Task: estimate the r2SCAN+rVV10//rev-vdW-DF2 result for the step H2* + Cl* → HCl* + H* on the (111) facet of Cu (remark: the same calculation in rev-vdW-DF2 missed its lab check).
Answer: Ea relative to separately adsorbed reactants 1.03 eV

Q: What does r2SCAN+rVV10 give for the reaction SiHCl3(g) → SiCl3* + H* (dissociative adsorption) at two neighbouring top atoms (bare Si and bare Si) on otherwise H-covered 4H-SiC(0001) (0.98 nm² cell) (remark: this method missed its lab check on barriers; a barrierless path may exist; a spin crossing wasn't calculated; its electronic state is in doubt)?
A: The Ea (relative to the adsorbed state) is 0.08 eV, the saddle-point energy relative to the separated reactants is -0.22 eV, the activation energy for the back reaction is 2.43 eV and the effective energy barrier (largest climb from any state to any later state on the path) is 0.08 eV.

Q: What does binary-encounter-Bethe (BEB) theory on Hartree-Fock orbitals with an ωB97M-V threshold give for gaseous OsOF3 (name: trifluorooxoosmium) (remark: not checked against measurements; Hartree-Fock's electronic state may differ from DFT's)?
A: The total electron ionization cross section at 100 eV is 7.66 Å², the total electron ionization cross section at 200 eV is 7.12 Å², the total electron ionization cross section at 500 eV is 4.75 Å² and the total electron ionization cross section at 1000 eV is 3.04 Å².

Q: What does PBEsol give for La3Ge3Cl2 [C2/m] (r2SCAN structure, axes b < c < a) (remark: without dispersion, so weakly bound layers or chains may lie too far apart)?
A: The average Fermi velocity is 3.36 ×10⁵ m/s.

Task: estimate the PBEsol result for the band of the N-C stretch of CH2 bonded to C and N (mixed with the N-C stretch of CH3 bonded to N; skeletal bend at Hf bonded to Ge and three N; one mode per cell) at the reacting site after the step Ge-H* + Hf(NEtMe)4 → Ge-Hf(NEtMe)3* + HNEtMe on H-terminated Ge(100)-(2×1) (one H per dimer atom) (1.3 nm² cell) (remark: not checked against measurements; the product may have lower forms; rough, from few k-points).
Answer: infrared intensity per cell, sum of the two in-plane polarizations 20 km/mol

Task: estimate the detailed balance with unit sticking on rev-vdW-DF2 result for RuF3 on the (0001) surface of ruthenium (remark: this method missed its lab check on binding energies; some starts fell apart, so it may be short-lived).
Answer: desorption rate constant at 200 °C, log10(k/s⁻¹) -28.6, desorption rate constant at 300 °C, log10(k/s⁻¹) -20.3 and desorption rate constant at 400 °C, log10(k/s⁻¹) -14.5

Task: estimate the r2SCAN on r2SCAN+rVV10 geometries result for a free-standing rutile (P42/mnm) GeO2(101) slab with 6 cation layers (2×1 cell, with 1 H2O taken up on each face per 46 Å² cell) (remark: not checked against measurements; sensitive to the arrangement of H).
Answer: vacuum-level difference ΔE_vac between the two sides (absolute value) 0.00 eV

Task: estimate the HSE06-D3//r2SCAN+rVV10 result for adsorbed HF on the hydroxylated (001) surface of monoclinic ZrO2, with 7.5 bridging OH groups per nm² (coverage 0.93 per nm², reacted: split into F (on Zr) and H (on O), 1 F-H bond opened) (remark: not checked against measurements; other products may be lower).
Answer: adsorption energy of the reacted state relative to the gas-phase molecule (negative if exothermic) -1.45 eV

Task: estimate the HSE06 result for Mn_Ga in indium gallium zinc oxide [P2/m] (with its cations ordered, net spin 2 μB at charge +2 and 3 μB at charge +1) (remark: such energies were too low in their lab check).
Answer: vertical photoluminescence energy for electron capture at charge +2 1.47 eV and vertical optical transition energy for hole ionization at q = +2 1.55 eV

Task: estimate the r2SCAN ΔSCF on r2SCAN+rVV10 geometries result for a Cl atom (bonded to Si; Cl-Si 2.18 Å; one of 2 alike) of intact adsorbed SiCl4 on amorphous Al2O3 with a surface OH density of 7.2 nm⁻² (coverage 0.90 per nm²) (remark: its lab check passed, but had no case like this; one small patch, and a learned potential made the glass; the surface is metastable, as it has a lower form; a bond of the surface opens).
Answer: chlorine 2p3/2 ionisation energy referred to the adsorbate-free surface's vacuum level after calibration against a single measured line 203.97 eV

Q: What does r2SCAN-D4//ωB97X-D3(BJ) give for the gas-phase ion-pair dissociation e⁻ + FeOCl2 → FeCl2⁺ + O⁻ + e⁻ (remark: not checked against measurements)?
A: The Eth (thermochemical, 0 K) is 11.36 eV.

Q: What does PBE0-D3(BJ)//ωB97X-D3(BJ) give for the gas-phase dissociation ZrF4(PMe3) → ZrF3(PMe3) + F (remark: not checked against measurements)?
A: The dissociation energy at 0 K is 6.50 eV.

Q: What does TASK on r2SCAN geometries give for InGaZnO4 (R3m) with Zr on 6.25% of the Zn sites (7.7×10²⁰ cm⁻³) (crystal with Ga and Zn in separate layers, periodic array of neutral dopants, at the undoped r2SCAN lattice, no spin-orbit coupling) (remark: not checked against measurements)?
A: The free-electron-to-donor ratio n/ND is 2.

Task: estimate the RPBE on rescaled PBEsol geometries result for an unsupported (0001) film with a thickness of 2.97 nm, made of cobalt metal [P63/mmc] (15 atomic layers).
Answer: maximum magnetic moment per atomic site 1.77 μB, minimum atomic magnetic moment m_min (negative when opposite to the largest moment) 1.66 μB and sum of local magnetic moments per 15-atom cell 25.29 μB

Task: estimate the DD-r2SCAN result for H_i-v_O in wurtzite zinc monoxide [P63mc] (net spin 0 μB at charge +3 and 1 μB at charge +2, in a metastable form at charge +3) (remark: one charge is never the lowest (negative U); the pair isn't bound at some charges).
Answer: (+3/+2) defect level above the top of the valence band 1.74 eV and (+3/+2) defect level below the bottom of the conduction band 1.61 eV

Task: estimate the LDA on r2SCAN+rVV10 geometries result for a free-standing (101) slab of tetragonal (P42/nmc) HfO2 with 6 cation layers (indexed on a 3.6 × 3.6 × 5.2 Å cell, bare, doped with 1 Ce for Hf per 45 Å² cell, dopants in the outermost cation layer) (remark: the same calculation in r2SCAN+rVV10 missed its lab check; the doped film is only metastable).
Answer: segregation energy from the film's middle (negative if favorable) -1.139 eV per Ce

Task: estimate the PBE0-D3(BJ) result for gaseous SiF3(OSiMe3).
Answer: electric dipole moment 3.05 D, HOMO level -8.71 eV, calculated HOMO/LUMO gap, ΔEH-L 8.27 eV, E_ZPE 330.2 kJ/mol, standard molar entropy at 298 K 476 J/(mol K) and harmonic frequency of the strongest IR band 1161 1/cm

Q: What does r2SCAN+rVV10 give for the reaction O-H* + SnCl4 → O-SnCl3* + HCl on dried amorphous SiO2, with strained, exposed Si and 1.4 free OH per nm² (1.45 nm² cell) (remark: this method missed its lab check on barriers; one patch of a glass that a learned potential made; the slab has a lower form)?
A: The activation energy Ea referenced to the adsorbed state is 1.02 eV and the ETS − E(separated reactants) is 0.13 eV.

Q: What does r2SCAN with half a core hole give for an O atom (neighbours Ga at 1.89 Å (which has 4 O), Zn at 1.97 Å (5 O), Zn at 2.06 Å (4 O), In at 2.63 Å (6 O); 2.02 Å from the defect) at an O vacancy (charge +2; the missing O was bonded to 2 In and 2 Zn; nearest metals Zn at 2.0 Å, In at 2.4 Å, In at 2.4 Å, Zn at 3.0 Å and Ga at 3.4 Å) in non-crystalline In–Ga–Zn oxide with [In]:[Ga]:[Zn] = 1:1:2 (remark: such values missed their lab check; a learned potential made the glass; includes a lasting rearrangement of the glass)?
A: The O K-edge absorption onset shift relative to the same atom without the defect is -0.74 eV and the shift in the center of gravity of the O K-edge absorption relative to the same atom without the defect is -0.22 eV.

Task: estimate the r2SCAN+rVV10 result for the reaction Hf-O + NH3 → Hf-NH2 + H-O of one molecule with one Hf-O bond in non-crystalline HfO2 (at one 2.25 Å bond picked as typical, with the attacked Hf bonded to 6 O, and the leaving O to 3 Hf at angles of 106° and 140° to the bond) (remark: a learned potential made the glass; other bonds change too).
Answer: zero-point energy correction to the pre-reaction complex energy (relative to the free gas and the empty glass) 0.16 eV

Task: estimate the RPBE-D3(0) on r2SCAN+rVV10 geometries result for one NO molecule on free-standing monolayer h-BN with a triangular nine-atom hole (six B and three N) whose 9 rim atoms each carry one H (remark: r2SCAN+rVV10 missed its lab check on the few such cases measured).
Answer: adsorption energy (in its physisorption well on the way out, negative if bound) -0.230 eV and adsorption energy (in its physisorption well on the way in, negative if bound) -0.181 eV

Q: What does HISS + transition-state theory with a kT/h prefactor give for a trivalent silicon defect bonded to three oxygen atoms near the interface of SiO2 on the polar faces of 4H-SiC (4.6 Å into the amorphous SiO2 from interface 1, the Si face, (0001), of 4H-SiC against SiO2, total charge 0, reaction: Si• + HCl → Si-Cl + H) (remark: one path at one site in one model; a higher saddle may be missing; not checked against measurements)?
A: The log10 of the ZPE-corrected forward rate constant in s⁻¹ at 125 °C is 8.6, the log10 of the ZPE-corrected forward rate constant in s⁻¹ at 400 °C is 10.6, the base-10 logarithm of the reverse rate constant (s⁻¹) including zero-point energy at 125 °C is 3.2 and the base-10 logarithm of the reverse rate constant (s⁻¹) including zero-point energy at 400 °C is 7.4.

Task: estimate the rev-vdW-DF2 result for the reaction Ir(CH2CHCH2)(CO)3(g) → Ir(s) + 1/2 CH3CHCH2(g) + 1/2 CH2CCH2(g) + 3 CO(g) (remark: this method missed its lab check, putting depositions too far uphill).
Answer: ΔE_elec of reaction 2.32 eV, reaction free energy at 200 °C with each gas at 1 bar 0.04 eV, reaction free energy at 300 °C with each gas at 1 bar -0.39 eV and reaction free energy at 400 °C with each gas at 1 bar -0.81 eV

Task: estimate the BEEF-vdW on rescaled rev-vdW-DF2 geometries result for outward diffusion of H at the Ni/Si-terminated NiSi(010) surface (axes b < a < c, 1.7 H atoms/nm², from its most stable site up to 2.15 Å deep to that on the surface) (remark: not checked against measurements).
Answer: overall electronic energy barrier (w/o ZPVE) 0.13 eV